Computed values

| Crystal | Symmetry | System | Method | Remark | on-site IFC of C (softest axis) [eV/Å²] | C self-force constant in the principal direction of intermediate stiffness [eV/Å²] | Maximum principal value of the onsite force-constant tensor Φii of the carbon atom [eV/Å²] |
|---|---|---|---|---|---|---|---|
| zinc-blende GeSi | F-43m | interstitial C, ordered model, charge +1, 1 unpaired electron | DFT (PBEsol) | from a small supercell, whose images affect the defect strongly | 2.4 | 19.5 | 30.2 |